Computed values

At the TASK on r2SCAN geometries level, Ga-substituted ZnTe (F-43m, Zn-site dopant fraction 6.25%, dopant concentration 1.1×10²¹ cm⁻³) (without spin-orbit coupling, r2SCAN+rVV10 cell size and shape kept as before doping, periodically spaced neutral dopants) (remark: not checked against measurements) shows a calculated mean energy of the majority-spin Ga s level in the gap above the valence band edge of 1.83 eV, a calculated lower edge of the majority-spin Ga s in-gap level relative to the valence band maximum of 1.61 eV, a calculated upper edge of the majority-spin Ga s in-gap level relative to the VBM of 1.90 eV, a filling of the majority-spin Ga s level in the gap of 100 % and a Ga character of the majority-spin Ga s level in the band gap of 31 %.